DFT results

Task: estimate the r²SCAN+rVV10 result for the band of the O-H stretch of weakly hydrogen-bonded OH bonded to Si (the higher in wavenumber of 2 such; 3 modes per cell) at the reacting site before the step O-H* + HfBr4 → O-HfBr3* + HBr on (101) surface of α-cristobalite SiO2 with 4.9 Q³ silanols/nm² (1.6 nm² supercell).
Answer: ⟨d⟩ of the stretching bonds 0.964 Å, Cartesian harmonic force constant k coupling the two atoms along their bond 48.9 eV/Å² and H···O H-bond distance 2.55 Å